Computed values

According to vdW-DF-C09, Ni substituting for Cu in chalcopyrite CuAlSe2 [I-42d] (1 in 16) has a computed electronic gap between occupied and empty levels of 0.000 eV.